| compound | symmetry | case | method | ΔEf [eV] |
|---|---|---|---|---|
| PbCdSSe | R3m | neutral Se-on-Pb antisite, 28-atom cell, from the pure elements | rVV10 | 1.63 |